First-principles data

| Compound | Symmetry | Case | Theory | Result |
|---|---|---|---|---|
| Ga3PtRu2 | P4/mmm | - | DFT (PBEsol) | atomic volume 13.8 Å^3/atom |
| CdHg2Se2Te3Zn2 | P1 | Cm ordering, 46% unlike pairs | r2SCAN meta-GGA | calculated electronic band gap 0.54 eV |
| Ga3NP2 | P3m1 | - | DFT (PBEsol) | formation enthalpy -0.25 eV per atom |
| Ru4NiAl5 | C2/m | -1.5% uniaxial strain along [010] | HSE06 hybrid DFT | DOS within ~0.2 eV of EF 0.234 states/eV per atom; strain-induced change in total energy 3.071 meV per atom; uniaxial normal stress (compression negative) -5.076 GPa |